Task: estimate the EV93 result for BaSrAuAs (space group #216) (constrained to the BaSrAuSb lattice).
Answer: calculated direct gap E_g,dir 1.099 eV

Q: What does DFT-PBEsol give for wurtzite beryllium selenide ([1-100]–[11-20] shear strain: +4.5%)?
A: The calculated direct gap E_g,dir is 3.688 eV.
In experiments on unstrained BeSe (zincblende, F-43m), the smallest direct gap is 5.5 eV (direct gap at zone centre).

Task: estimate the vdW-DF-cx result for LiZrIrPb (space group #216).
Answer: calculated direct gap E_g,dir 1.708 eV

Q: What does DFT-HSE06 give for α-calcium fluoride (+1% [110] uniaxial strain)?
A: The calculated direct gap E_g,dir is 9.673 eV.
As measured, unstrained CaF2 (fluorite, Fm-3m) has a smallest direct gap of 11.7 eV (single crystal, Γ15-Γ1 interband transition, above exciton peak, reflection spectra).